| Crystal | Case | Method | Remark | Result |
|---|---|---|---|---|
| gas-phase dissociative electron attachment e⁻ + SH(NEtMe) → SH + NEtMe⁻ | - | B2GP-PLYP-D3(BJ)//ωB97X-D3(BJ) | not checked against measurements | thermochemical threshold energy at 0 K 1.86 eV |
| VO(C2H5NO2)(OH)2(H2O)2⁺ (aq) | distorted octahedral, singlet, ligand bound by 1 carboxyl O, protonated at amine N; ligand, in any protonation state: glycinate | B3LYP-D4/C-PCM with no outer waters | - | highest harmonic wavenumber 3839 cm-1 |
| InGaZnO4 (amorphous, low density, 5.24 g/cm³) | Zn atom (bonded to 3 O; 2.57 Å from the defect) at an O vacancy (charge 0; the missing O was bonded to 2 In and 2 Zn; nearest metals In at 1.8 Å, In at 2.2 Å, Zn at 2.5 Å and Zn at 2.6 Å) | HSE06 on r2SCAN geometries | such values missed their lab check; a learned potential made the glass | quadrupole coupling C_Q of ⁶⁷Zn 47.0 MHz |
| hexafluorobutadiene adsorbed on bare NiAl(110) | molecular adsorption, coverage 1.08 nm⁻² | r2SCAN+rVV10 | this method missed its lab check; at best metastable, as a reacted form is lower in r2SCAN+rVV10 | adsorption energy (negative if bound) -0.51 eV |
| bare CoSi2(111), ending in a Si-Co-Si trilayer | C atom (in C2H6ClSi; bonded to 3 H and Si; one of 2 alike) of reacted SiMe2Cl2 (split into C2H6ClSi (on Co) and Cl (on Co and Si)), coverage 0.91 per nm² | r2SCAN ΔSCF on r2SCAN+rVV10 geometries | its lab check passed, but had no case like this; other products may be lower | core-level C 1s binding energy (from the Fermi level, calibrated to one measured line) 283.04 eV |
| amorphous In-Ga-Zn oxide (In:Ga:Zn = 1:3:2) | O atom (bonded to 1 Ga and 2 Zn at 1.79 to 1.94 Å) (the higher in coupling of 2 such), defect-free, quenched sample 2 | r2SCAN with semicore states | such values missed their lab check; a learned potential made the glass | quadrupole coupling C_Q of ¹⁷O 4.51 MHz |
| amorphous SiO2 surface with an OH density of 4.1 nm⁻² | reaction O-H* + Hf(MeCp)2Me2 → O-Hf(MeCp)2Me* + CH4 (Hf(MeCp)2Me2 = dimethylbis(methylcyclopentadienyl)hafnium) at a full inhibitor layer of acetic acid (bound by AcOH + OH* → C2H3O2* + H2O; 3.4 per nm²), less one molecule per cell,, A = 1.45 nm², P = 10 Pa | transition-state theory on HSE06-D3(BJ)//r2SCAN+rVV10 | not checked against measurements; an unconfirmed saddle; one patch of a glass that a learned potential made; the slab has a lower form; with estimated vibrations | Arrhenius activation energy of the reaction from the adsorbed state (250 °C) 0.70 eV; log10 of the rate constant of the reaction from the adsorbed state in s⁻¹ (250 °C) 4.5; log10 of the reverse rate constant in s⁻¹ (250 °C) -12.3; log10 of the reaction probability per collision (250 °C) -6.7 |
| F⁻ attack on a GeF3-OGe(OH)3 cluster representing GeO2 with Ge–O bond rupture in aqueous medium | 3 additional explicit water molecules, 1 M etchant, associative mechanism | ωB97M-V/C-PCM//B3LYP-D4 | this method missed its lab check | Gibbs energy of the fourth transition state relative to the separated reactants (Ge-O breaks, 25 °C) -65.3 kJ/mol; Gibbs energy of the product complex relative to the separated reactants (25 °C) -94.7 kJ/mol |